* CsSmSiS4 (space group P212121): HSEsol (remark: without LO-TO splitting) top zone-centre optical mode 579 cm^-1